Calculated properties

According to GGA-PBEsol, the orthorhombic V4Ni2P3(010) surface in Amm2 (15.7 Å film) has a density of states N(E) averaged over approximately E_F ± 0.2 eV of 0.856 states/eV per atom.